We ran RPBE on diffusion of the pair of substitutional Ti and a vacancy on Al sites along the Σ3 (111)[1-10] symmetric tilt grain boundary in CsCl-type RhAl (remark: not checked against measurements) and found that its segregation energy from the same defect in bulk RhAl (negative if bound) is -0.98 eV.